formula & space group & case & functional & remark & result \\
\hline
gaseous Bi(OMe)3 & - & name: trimethoxobismuth & binary-encounter-Bethe (BEB) theory on Hartree-Fock orbitals with an ωB97M-V threshold & not checked against measurements & electron-impact TICS at 70 eV 16.5 Å²; electron-impact TICS at 100 eV 16.5 Å²; electron-impact TICS at 200 eV 13.5 Å²; electron-impact TICS at 500 eV 8.09 Å²; electron-impact TICS at 1000 eV 4.95 Å² \\
Si₂Ge-back-bonded Ge dangling bond near the interface of SiO2 with strain-free Si0.25Ge0.75(001) & - & 1.4 Å into the Si0.25Ge0.75 from interface 1, total charge 0, reaction: Ge• + HF → Ge-F + H & LC-ωPBE & one path at one site in one model; the released atom ends up bonded, not free; not checked against measurements & initial-state energy on the reaction path, measured from the bare neutral dangling bond and isolated HF -0.11 eV; E_TS relative to neutral DB + HF(g) 1.74 eV; total-energy change from separated reactants to separated products 1.17 eV \\
bare, unpassivated (110) NiAl & - & intact adsorbed EtSH, surface concentration Γ = 1.08 nm⁻² & r²SCAN on r²SCAN+rVV10 geometries & - & adsorbate-modified work function 3.77 eV \\
amorphous In-Ga-Zn oxide (In:Ga:Zn = 3:1:1) & - & hydroxyl's O at interstitial H (charge +1) & HSE06 ΔSCF on r²SCAN geometries & a learned potential made the glass; without the cell's charged background, about 0.2 eV higher per unit of positive charge; some sites include a lasting rearrangement of the glass & avg. ΔBE(O 1s) (16 sites, vs. mean O BE of the defect-free film) 1.62 eV; shift in O 1s core-electron binding energy (ΔCEBE) from the O average of the film without defects, minimum of 16 sites 0.59 eV; O 1s core-level binding energy shift relative to the O average in the defect-free film (maximum over 16 sites) 2.05 eV \\
Si-terminated tetragonal MoSi2(112) with I substituted for one first-layer Si atom & - & I shifts off the site during geometry optimization & BEEF-vdW on rescaled rev-vdW-DF2 geometries & the same calculation in rev-vdW-DF2 missed its lab check on pure metals & E_f(I_Si) vs. HI(g) − 0.5 H2(g) and solid Si -0.53 eV; ΔE_seg (this site minus the equivalent site at 4.4 Å depth) -4.57 eV \\
one N atom replacing one O atom in a-InGaZnO4 at a reduced density of 5.24 g/cm³ & - & host O site (original neighbors: Ga 1.82 Å, Zn 1.90 Å, In 2.11 Å), Fermi level: CBM, references: 1/2 N2, 1/2 O2 & DD-PBE0 & a learned potential made the glass; not checked against measurements, and a related check on crystals missed; one site in one model & formation energy at charge +1 6.82 eV \\
gas-phase dissociative electron attachment e⁻ + SiF3(dmp) → SiF3 + dmp⁻ & - & dmp: 3-dimethylaminopropyl & B2GP-PLYP-D3(BJ)//ωB97X-D3(BJ) & not checked against measurements & thermochemical threshold E_th(0 K) 4.37 eV \\
bixbyite In2O3 & Ia-3 & gold at an interstitial site & r²SCAN with HSE06 band edges & a lower state may be missing; spin-orbit coupling matters here, and is left out; less sure for a partly filled d or f shell; an unsure finite-size correction; the carriers may be the host's own; a charge may not be stable; the host's gap may be too narrow & (4+/3+) transition level above the valence band 0.42 eV; (4+/3+) transition level below the conduction band 2.18 eV \\
the gas-phase reaction Ta(NEt)F3 → Ta(NEt)F2 + F & - & - & ωB97M-V//PBE0-D3(BJ) & - & DH_298 (bond dissociation enthalpy) 621.2 kJ/mol; Gibbs free energy change of the reaction at 298 K and 1 bar 577 kJ/mol; Gibbs free energy change of the reaction at 500 K and 1 bar 548 kJ/mol; Gibbs free energy change of the reaction at 700 K and 1 bar 519 kJ/mol \\
gaseous CH3CH2NHCH3 & - & 10 Pa in 100 Pa of N2 & unimolecular rate theory on PBE0-D3(BJ) & the same calculation in ωB97M-V missed its lab check on main-group rates & log10(k_max / s⁻¹) for total one-step unimolecular decomposition at 100 °C, with k_max an upper bound -24.8; log10(k_max / s⁻¹) for total one-step unimolecular decomposition at 200 °C, with k_max an upper bound -16.7; log10(k_max / s⁻¹) for total one-step unimolecular decomposition at 300 °C, with k_max an upper bound -10.9; log10(k_max / s⁻¹) for total one-step unimolecular decomposition at 400 °C, with k_max an upper bound -6.4; T at which k_uni,max = 0.01 s⁻¹ (upper bound, all one-step unimolecular decomposition channels) 540 °C \\
PbF4 → PbF3 + F (gas phase) & - & - & B2GP-PLYP-D3(BJ)//ωB97X-D3(BJ) & not checked against measurements & bond dissociation energy at 0 K 2.96 eV \\
the gas-phase dissociation LiMe⁺ → Li + CH3⁺ & - & - & ωB97M-V//ωB97X-D3(BJ) & not checked against measurements & dissociation energy (T = 0 K) 4.96 eV \\